PBEsol+U predicts that a boron-for-germanium substitution (B_Ge) in Bi2Ge3O9 (P6_3/m) (1 out of 6) has a total spin moment ms of the cell of 0.998 μB and a maximum local spin moment of 0.371 μB.
LDA predicts that a neutral zinc-site vacancy (V_Zn) (site 3 of 4) in Zn7SSe6 (Imm2) (simulation box of 28 atoms) (remark: doubtful) has a total spin moment ms of the cell of 0.197 μB and a maximum local spin moment of 0.090 μB.